reaction CH3CH2OH* → CH2CH2OH* + H* on Ru(0001) precovered with 1.3 DMBD per nm², 1.59 nm² cell, dmbd: 2,3-dimethylbutadiene by RPBE//rev-vdW-DF2 => reverse Ea relative to isolated adsorbed products 0.77 eV
reaction Si3H8* → SiH3SiHSiH3* + H* on Ru/Si-terminated CsCl-type RuSi(110) precovered with 7.2 Cl per nm², slab area 0.97 × 10⁻¹⁴ cm² per cell by rev-vdW-DF2 (remark: this method missed its lab check on clean surfaces' barriers; the surface itself rearranges; the layer rearranges into a higher form than its reference, and a lower one may exist; an adsorbate has partly split; an adsorbed state may be short-lived; the barrier may be too high, as the path starts above the reactants' lowest state) => reverse Ea relative to isolated adsorbed products 0.73 eV
the reaction SiHCl3* → SiHCl2* + Cl* on Si-terminated TaSi2(10-12) precovered with 3.9 N(CH3)2 per nm², 1.53 nm² cell by RPBE//rev-vdW-DF2 (remark: the layer rearranges into a higher form than its reference, and a lower one may exist; the barrier may be too low, as DFT didn't follow the whole path) => reverse Ea relative to isolated adsorbed products 0.31 eV
dissociation of adsorbed H2 into 2 adsorbed H on Al/Co-terminated CoAl(110) precovered with Cl at 7.7 atoms/nm², slab area 0.91 × 10⁻¹⁴ cm² per cell by rev-vdW-DF2 (remark: this method missed its lab check on clean surfaces' barriers; the program warned about an electronic state) => reverse Ea relative to isolated adsorbed products 2.13 eV, transition-state energy referenced to the vapour-phase reactant 1.14 eV
SiH2Cl2* → SiH2Cl* + Cl* on Si-terminated Mo3Si(110) with 8.9 Si/nm² preadsorbed, slab area 1.35 × 10⁻¹⁴ cm² per cell by RPBE//rev-vdW-DF2 => reverse Ea relative to isolated adsorbed products 1.30 eV, transition-state energy referenced to the vapour-phase reactant 0.95 eV
reaction CH4* → CH3* + H* on Si-terminated tetragonal MoSi2(112) precovered with 6.5 CH3 per nm², slab area 1.24 × 10⁻¹⁴ cm² per cell by optB88-vdW//rev-vdW-DF2 (remark: the same calculation in rev-vdW-DF2 missed its lab check on clean surfaces' barriers; the surface itself rearranges; the layer rearranges into a higher form than its reference, and a lower one may exist; an adsorbed state may be short-lived; the layer has a lower arrangement that the search missed; may include a further rebuilding of the surface) => reverse Ea relative to isolated adsorbed products 1.33 eV
the reaction NH* → H* + N* on Rh(211) precovered with 9.4 NH per nm², 1.07 nm² cell by optB88-vdW//rev-vdW-DF2 (remark: the same calculation in rev-vdW-DF2 missed its lab check on clean surfaces' barriers; the layer rearranges into a higher form than its reference, and a lower one may exist) => reverse Ea relative to isolated adsorbed products 0.59 eV
the reaction CH4* → CH3* + H* on Si-terminated NbSi2(10-12) precovered with 7.8 CH3 per nm², 1.53 nm² cell by optB88-vdW//rev-vdW-DF2 (remark: the same calculation in rev-vdW-DF2 missed its lab check on clean surfaces' barriers; the surface itself rearranges; the layer rearranges into a higher form than its reference, and a lower one may exist; may include a further rebuilding of the surface) => reverse Ea relative to isolated adsorbed products 0.85 eV
bond-breaking step BH3* → BH2* + H* on fluorine-precovered molybdenum (321), 10.8 F nm⁻², slab area 1.11 × 10⁻¹⁴ cm² per cell by r2SCAN+rVV10//rev-vdW-DF2 (remark: the same calculation in rev-vdW-DF2 missed its lab check on clean surfaces' barriers) => reverse Ea relative to isolated adsorbed products 0.21 eV, change in apparent activation energy relative to the clean surface, both measured from the gas phase 1.48 eV
the reaction H2* + Cl* → HCl* + H* on Al-terminated Al3Ta(110) precovered with 8.6 Cl per nm², 1.4 nm² cell by optB88-vdW//rev-vdW-DF2 (remark: the same calculation in rev-vdW-DF2 missed its lab check on clean surfaces' barriers; the surface itself rearranges; the layer rearranges into a lower form than its reference; the layer has a lower arrangement that the search missed; may include a further rebuilding of the surface) => reverse Ea relative to isolated adsorbed products 1.62 eV
the reaction Si3H8* → SiH3SiH2* + SiH3* on Si-terminated MnP-type RhSi(011) (axes b < a < c) precovered with 12.6 Si per nm², 1.58 nm² cell by RPBE//rev-vdW-DF2 (remark: the search may have missed a lower arrangement of the layer) => reverse Ea relative to isolated adsorbed products 1.97 eV, transition-state energy referenced to the vapour-phase reactant 1.30 eV
the reaction Si2H6* → 2 SiH3* on Si-terminated NiSi2(111) precovered with 15.6 Ni per nm², 1.15 nm² cell by r2SCAN+rVV10//rev-vdW-DF2 (remark: the same calculation in rev-vdW-DF2 missed its lab check on clean surfaces' barriers; the surface itself rearranges) => reverse Ea relative to isolated adsorbed products 1.45 eV, transition-state energy referenced to the vapour-phase reactant -2.99 eV